Computed values

compound & symmetry & system & method & result & experimental value \\
\hline
BaO6SrWY & P-1, triclinic & - & r²SCAN & calculated band gap E_g 0.00 eV & - \\
Al2CS & P-3m1, trigonal & (0001) face & r²SCAN & surface energy 0.03 J/m2 & - \\
S4Sn3 & C2/m, monoclinic & - & r²SCAN+rVV10 & bulk modulus 40 GPa & - \\
rocksalt BaO & Fm-3m, cubic & - & r²SCAN+rVV10 & formation energy from the elements -2.83 eV atom⁻¹ & formation enthalpy -553.5 kJ/mol (NaCl type, 298 K) \\